Calculated properties

With r2SCAN, we obtain for MoNb$_2$W in P4/mmm a resistivity at 300 K of 4.7 μΩ cm.
Calculations on KLaSe$_2$ in P6$_3$/mmc with HSE06 yield a calculated smallest direct gap of 3.402 eV and a hole mass (harmonic mean over directions) of 1.055 m_e.